DFT results

With DFT (LDA), we obtain for germanium-site tantalum in kesterite Cu2ZnGeS4 (substituted fraction x = 1/4) (remark: doubtful: it includes the strain energy of another functional's geometry) a substitution energy E<sub>sub</sub> of -0.3 eV.
Calculations on bismuth replacing antimony (Bi<sub>Sb</sub>) in TiV<sub>5</sub>Sb<sub>2</sub> in P-4m2, #115 (sublattice concentration 1/8) with DFT-PBEsol yield a substitution energy E<sub>sub</sub> of 1.3 eV.
Calculations on iridium replacing aluminum (Ir<sub>Al</sub>) in beta1-Cu<sub>3</sub>Al (sublattice concentration 1/8) with PET-OMat-S (machine-learned potential) yield a substitution energy E<sub>sub</sub> of 1.4 eV.
Calculations on Y substituting for Sc in LaScAl2 in Fm-3m (1 in 8) with DFT-PBEsol yield a substitution energy E<sub>sub</sub> of 0.0 eV.
With hybrid DFT (HSE06), we obtain for scandium replacing tungsten (Sc<sub>W</sub>) in scheelite SrWO<sub>4</sub> (sublattice concentration 1/10) a substitution energy E<sub>sub</sub> of 5.1 eV.
Calculations on arsenic replacing germanium (As<sub>Ge</sub>) in ordered Ge<sub>0.125</sub>Si<sub>0.875</sub> in P2/c, #13 (sublattice concentration 1/4) with DFT-PBEsol yield a substitution energy E<sub>sub</sub> of 0.4 eV.
Calculations on thallium replacing indium (Tl<sub>In</sub>) in wolframite InNbO<sub>4</sub> (sublattice concentration 1/4) with DFT (LDA) (remark: doubtful: it includes the strain energy of another functional's geometry) yield a substitution energy E<sub>sub</sub> of 2.6 eV.
With hybrid DFT (HSE06), we obtain for Zn substituting for B (next to 4 N) in B5N3P2 in Imm2 (1 in 35) (remark: doubtful: it includes the strain energy of another functional's geometry) a substitution energy E<sub>sub</sub> of 1.4 eV.
Calculations on sulfur replacing selenium (S<sub>Se</sub>) (site 1 of 2) in Y<sub>4</sub>AsSe<sub>3</sub> in I4/mmm, #139 (sublattice concentration 1/12) with PET-OMat-S (machine-learned potential) yield a substitution energy E<sub>sub</sub> of -0.4 eV.
With DFT (r2SCAN), we obtain for Al substituting for Ni in HfCoNiSi3 in R3m (1 in 4) a substitution energy E<sub>sub</sub> of 1.1 eV.
With DFT-PBEsol, we obtain for tantalum replacing yttrium (Ta<sub>Y</sub>) (site 2 of 2) in Y<sub>3</sub>Pd<sub>12</sub>In in P4/mmm, #123 (sublattice concentration 1/6) a substitution energy E<sub>sub</sub> of 0.8 eV.
Calculations on titanium replacing niobium (Ti<sub>Nb</sub>) (site 1 of 2) in NbRh in P2/m, #10 (sublattice concentration 1/12) with DFT (r2SCAN) (remark: doubtful: the cells may differ in a second way, such as a distortion that only some of them made, so their differences needn't come from the stated change) yield a substitution energy E<sub>sub</sub> of -0.8 eV.
Calculations on sodium replacing calcium (Na<sub>Ca</sub>) in SrCaGaSi in Amm2, #38 (sublattice concentration 1/7) with PET-OMAD-S (machine-learned potential) yield a substitution energy E<sub>sub</sub> of 1.0 eV.
Calculations on selenium replacing antimony (Se<sub>Sb</sub>) in InGa<sub>4</sub>As<sub>4</sub>Sb in Imm2, #44 (sublattice concentration 1/5) with DFT-PBEsol (remark: doubtful) yield a substitution energy E<sub>sub</sub> of -0.6 eV.
Calculations on indium replacing tantalum (In<sub>Ta</sub>) in TaS<sub>2</sub> in R-3m, #166 (sublattice concentration 1/8) with BEEF-vdW yield a substitution energy E<sub>sub</sub> of 2.6 eV.
Calculations on germanium replacing gallium (Ge<sub>Ga</sub>) in In<sub>2</sub>GaP<sub>2</sub>Sb in Imm2, #44 (sublattice concentration 1/5) with DFT-PBEsol (remark: doubtful: it relaxed to a cell whose proportions differ from the given one's by over 8%) yield a substitution energy E<sub>sub</sub> of 1.2 eV.
Calculations on lutetium replacing titanium (Lu<sub>Ti</sub>) (14-fold site) in Ti<sub>2</sub>Ni in Fd-3m, #227 (sublattice concentration 1/16) with MACE-MPA-0 (machine-learned potential) yield a substitution energy E<sub>sub</sub> of 0.5 eV.
With DFT (LDA), we obtain for iridium replacing germanium (Ir<sub>Ge</sub>) in hexagonal GeSb<sub>4</sub>Te<sub>7</sub> (sublattice concentration 1/4) (remark: doubtful: it includes the strain energy of another functional's geometry) a substitution energy E<sub>sub</sub> of 0.9 eV.
With optB88-vdW, we obtain for bismuth replacing molybdenum (Bi<sub>Mo</sub>) (site 1 of 2) in WMoSeTe<sub>3</sub> in P3m1, #156 (sublattice concentration 1/6) (remark: doubtful: it includes the strain energy of another functional's geometry) a substitution energy E<sub>sub</sub> of 3.6 eV.
Calculations on Si substituting for Ga in AgCd2GaSe4 in Pm (1 in 4) with DFT-PBEsol yield a substitution energy E<sub>sub</sub> of 1.2 eV.
Calculations on Mo substituting for In in L12 Pt3In in Pm-3m (1 in 8) with DFT-PBEsol yield a substitution energy E<sub>sub</sub> of -0.3 eV.
Calculations on selenium replacing tellurium (Se<sub>Te</sub>) in Ca<sub>3</sub>NTe in R-3m, #166 (sublattice concentration 1/7) with vdW-DF-C09 (remark: doubtful: it includes the strain energy of another functional's geometry) yield a substitution energy E<sub>sub</sub> of -0.2 eV.
Calculations on an Er atom occupying an In lattice site (11-fold site) in Ni$_{2}$In$_{3}$ in No. 164 (on 1 of 18 sublattice sites) with DFT (r2SCAN) (remark: doubtful: it includes the strain energy of another functional's geometry) yield a substitution energy E<sub>sub</sub> of -0.1 eV.
Calculations on boron replacing gallium (B<sub>Ga</sub>) in In<sub>3</sub>Ga<sub>2</sub>AlSb<sub>6</sub> in P-4m2, #115 (sublattice concentration 1/4) with DFT (LDA) (remark: doubtful: it includes the strain energy of another functional's geometry) yield a substitution energy E<sub>sub</sub> of 2.0 eV.
With hybrid DFT (HSE06), we obtain for arsenic replacing selenium (As<sub>Se</sub>) in Cu<sub>2</sub>HgSnSeTe<sub>3</sub> in Cm, #8 (sublattice concentration 1/4) (remark: doubtful: it includes the strain energy of another functional's geometry) a substitution energy E<sub>sub</sub> of 1.2 eV.
Calculations on silicon replacing platinum (Si<sub>Pt</sub>) in L10 CoPt in P4/mmm, #123 (sublattice concentration 1/16) with MACE-MPA-0 (machine-learned potential) yield a substitution energy E<sub>sub</sub> of -0.5 eV.
Calculations on bismuth replacing tellurium (Bi<sub>Te</sub>) in WMoSe<sub>3</sub>Te in P-3m1, #164 (sublattice concentration 1/8) with PET-OMat-S+D3(BJ) (machine-learned potential) yield a substitution energy E<sub>sub</sub> of 1.1 eV.
With DFT (r2SCAN), we obtain for potassium replacing strontium (K<sub>Sr</sub>) in SrMg<sub>6</sub>Ag<sub>2</sub> in P4/mmm, #123 (sublattice concentration 1/4) a substitution energy E<sub>sub</sub> of 1.3 eV.
Calculations on chromium replacing indium (Cr<sub>In</sub>) (site 1 of 2) in bixbyite In<sub>2</sub>O<sub>3</sub> (sublattice concentration 1/16) with r²SCAN+rVV10 (remark: doubtful: it includes the strain energy of another functional's geometry) yield a substitution energy E<sub>sub</sub> of -1.1 eV.
Calculations on arsenic replacing germanium (As<sub>Ge</sub>) in Sr<sub>4</sub>GeTeI<sub>2</sub> in P2/m, #10 (sublattice concentration 1/4) with hybrid DFT (HSE06) yield a substitution energy E<sub>sub</sub> of -1.5 eV.
With DFT (r2SCAN), we obtain for thallium replacing gallium (Tl<sub>Ga</sub>) (4-fold site) in Sr<sub>2</sub>Ni<sub>4</sub>Ga<sub>3</sub>Sn in C222, #21 (sublattice concentration 1/9) a substitution energy E<sub>sub</sub> of 0.8 eV.
Calculations on indium replacing cadmium (In<sub>Cd</sub>) (site 1 of 3) in Cd<sub>6</sub>S<sub>5</sub>Se in P-4m2, #115 (sublattice concentration 1/12) with DFT (LDA) (remark: doubtful: it includes the strain energy of another functional's geometry) yield a substitution energy E<sub>sub</sub> of 0.8 eV.